With r2SCAN, we obtain for a (110) film of Hf3MoRu2 (about 11 Å thick, with Ir for the outermost Ru) a density of states within about 0.2 eV of the Fermi level of 0.838 states/eV per atom.

Calculations on the (100) facet of MoPt2 in #71 (6.9 Å thick film) with HSEsol+SOC (remark: doubtful: it includes the strain energy of another functional's geometry) yield a surface energy of 2.95 J/m².

Calculations on the (100) surface of tetragonal YOCl in P4/nmm (7.7 Å film) with optB88-vdW yield a computed smallest direct gap of 4.649 eV.

With PBEsol, we obtain for a neutral selenium-on-lead antisite (site 2 of 3) in Pb3SnSSe3 in #160 (32-atom simulation cell) a computed widest gap near the Fermi level of 0.265 eV and a computed gap between filled and empty levels of 0.265 eV.